Simulation summary

[PBEsol ΔSCF on r²SCAN+rVV10 geometries] bare Pt(111), Mo atom (in C5MoO5; bonded to 4 C and O, and to 2 Pt of the surface) of reacted Mo(CO)6 (split into C5MoO5 (on Pt) and CO (on Pt)), coverage 0.94 per nm² (remark: not checked against measurements; other products may be lower; less sure for a transition metal in a compound): Mo 3d5/2 core-level shift vs. Mo bonded to 6 C in gaseous molybdenum hexacarbonyl (adsorbate-free surface work function added) = -1.27 eV
[HSE06 ΔSCF on r²SCAN+rVV10 geometries] monoclinic HfO₂(1̄11) hydroxylated to 2.3 bridged and 2.3 terminal OH groups/nm², Mo atom (in MoO2; bonded to 2 O, and to 3 O of the surface) of the adsorbed product of the step O-H* + O-MoO2Cl* → (O)2MoO2* + HCl (earlier: MoO2Cl2 binds at O-H and loses Cl as HCl), adsorbed at a surface density of 0.76 × 10¹⁴ per cm² (remark: not checked against measurements; the product may have lower forms; less sure for a transition metal in a compound): Mo 3d5/2 core-level shift relative to Mo bonded to 2 O and 2 Cl in gas-phase MoO₂Cl₂ = -2.51 eV